First-principles data

formula & symmetry & system & method & remark & result \\
\hline
Co & P6$_{3}$/mmc, No. 194 & random distribution of interstitial hydrogen, 6.2 per 100 host sites, ferromagnetic initial configuration, static lattice, directionally averaged & LDA + Kubo-Greenwood on PBEsol geometries & not checked against measurements; the extrapolation to zero broadening is over 20% unsure; may be somewhat high, as the method gives the perfect crystal a resistivity too; functionals differ widely on it & spin-up residual resistivity (spin parallel to the initial moments) 9.7 μΩ cm; residual resistivity ρ_↓ of the spin channel antiparallel to the initial magnetic moments 9.9 μΩ cm \\
bixbyite In2O3 & Ia-3 & N on O's site next to a vacancy of In, charge +2, C1 symmetry, local vibrational mode: the 3rd highest of 3 found about its light atoms & r2SCAN meta-GGA & the defect has a further local mode, which wasn't calculated & fraction of the mode's kinetic energy on one O atom 1.27 Å from the defect N atom 0.41; fraction of the mode's kinetic energy on one O atom 1.25 Å from the defect N atom 0.41; kinetic energy distribution (KED) fraction for the N atom in the defect 0.18 \\
gas-phase dissociative ionization e⁻ + disilazane → NSi2H6 + H⁺ + 2 e⁻ & - & - & CCSD(T)//ωB97X-D3(BJ) & not checked against measurements & 0 K thermochemical threshold energy 18.31 eV \\
amorphous Al$_{2}$O$_{3}$ with 7.2×10¹⁴ OH/cm² & - & reaction MoCl5 → MoCl4* + Cl* at a full inhibitor layer of hexanethiol (bound by HexSH + OH* → C6H13S* + H2O; 4.5 per nm²), less one molecule per cell,, supercell area 1.11 nm², p$_{gas}$ = 10 Pa & transition-state theory on HSE06-D3(BJ)//r2SCAN+rVV10 & not checked against measurements; one patch of a glass that a learned potential made; the slab has a lower form; the top may be a constrained point on the way into the layer; with estimated vibrations & log10 of the rate constant from the adsorbed state in s⁻¹ at 400 °C 4.8 \\
amorphous Ta$_{2}$O$_{5}$ with 4.7×10¹⁴ OH/cm² & - & reaction O-[C4H12NSi]* + Ru(EtCp)2 → O-Ru(EtCp)* + [C4H12NSi]EtCp (Ru(EtCp)2 = bis(ethylcyclopentadienyl)ruthenium) at a full inhibitor layer of bis(dimethylamino)dimethylsilane (bound by SiMe2(NMe2)2 + H* → SiC4H12N* + C2H7N; 3.1 per nm²), less one molecule per cell,, supercell area 1.27 nm², p$_{gas}$ = 10 Pa & transition-state theory on rev-vdW-DF2//r2SCAN+rVV10 & not checked against measurements; from a constrained structure, not a true saddle; one patch of a glass that a learned potential made; the final products' energy is unknown; the slab has a lower form; with estimated vibrations & common logarithm of the net per-site reaction rate in s⁻¹ at 150 °C, competition from other reactions ignored -53.5; common logarithm of the net per-site reaction rate in s⁻¹ at 250 °C, competition from other reactions ignored -43.7; common logarithm of the net per-site reaction rate in s⁻¹ at 350 °C, competition from other reactions ignored -37.1 \\
Ta dopant on the Hf site at the 180° (010) domain wall in orthorhombic Pca2_1 Hf$_{0.5}$Zr$_{0.5}$O$_{2}$ & - & same tetragonal pattern in both domains, no polar-layer offset, cation species alternating by plane along [001], defect charge +1, site (0, 0, 0) of the nonpolar parent cell, wall area per defect 53 Å², wall moving by the shift-inside path (O stays within its cation tetrahedron) & HSE06 on r2SCAN+rVV10 geometries & not checked against measurements & pristine-wall migration barrier for the same area of wall 0.145 eV \\
Al/Ru-terminated RuAl(110) with an adlayer of Cl atoms & - & in-plane cell area 1.01 nm² & rev-vdW-DF2 & not checked against measurements; a forced packing, past saturation & ΔE$_{f}$ per adsorbate at 15.8 nm^-2 vs. Cl$_{2}$(g), mean -0.90 eV \\
N2H4 adsorbed on Mo(321) & - & - & rev-vdW-DF2 & this method missed its lab check on binding energies & harmonic free energy of adsorption at 10 Pa and 200 °C -0.61 eV; harmonic free energy of adsorption at 10 Pa and 300 °C -0.36 eV; harmonic free energy of adsorption at 10 Pa and 400 °C -0.11 eV \\
polar o-Hf$_{0.5}$Zr$_{0.5}$O$_{2}$ with 3.12% of the cations replaced by Mg and 1.56% of the O sites left vacant as compensation & - & (001)-oriented film, ε = -2% (biaxial), one Zr$_{16}$Hf$_{15}$MgO$_{63}$ special quasirandom structure, monodomain, x1 along the long cell axis, x3 along P referenced to fluorite & DFT (PBEsol) & not checked against measurements; functionals disagree widely & clamped-film piezoelectric coefficient d$_{33}$,f along the film normal -1.47 pm/V \\
amorphous SiN:H containing 20 at.% hydrogen (modeled as Si$_{44}$N$_{62}$H$_{26}$) & - & reaction Si-N + H2O → Si-OH + H-N of one molecule with one Si-N bond, for one 1.71 Å Si–N linkage taken as typical, its attacked Si having 4 bonds to N and its outgoing N bridging 3 Si at 111° and 131° to the linkage, computed at the transition state & r2SCAN+rVV10 & the glass is a bond-switching model; other bonds change too; the attacked bond doesn't fully break & imaginary frequency ν‡ with the rest of the glass network frozen 1039 cm^-1; leaving-group distance d(Si–N_lg) at the attacked Si 1.80 Å; distance between the attacked Si and the O of the molecule 2.39 Å; separation between the incoming molecule's O and the transferred H 1.24 Å; d(N_leaving–H_transferred) 1.29 Å \\
an O dangling bond (backed by one Al) near the interface of amorphous Al2O3 on monolayer MoS2 & - & 0.3 Å into the amorphous Al2O3 from interface 2, Fermi level at the VBM of monolayer MoS2, against H2 molecules & HISS & one site in one model; includes a wider rearrangement of the stack; not converged with the cell's size; not checked against measurements & formation energy in charge state +1, referenced to the H-passivated site 0.85 eV \\
second intermediate in the aqueous cleavage of the Si-O bond of SiF3-OSiH3 (a cluster model of SiO2) by water (helped by H2SO4) & - & 3 further explicit waters, etchant at 1 mol/L, its parts already together, associative path; at this point: adduct & ωB97M-V/SMD//B3LYP-D4 & - & bond order (Wiberg) of the Si–O linkage to the departing fragment 0.63; IAO partial charge of the central Si 2.01 e; leaving O atom charge (IAO) -0.98 e \\